DFT results

compound, space group, theory, V/N [Å³/atom]
BC₆, R3̄m, DFT (r2SCAN), 5.9
Sr₂NH₂(NH₂), Imm2, DFT (r2SCAN), 14.6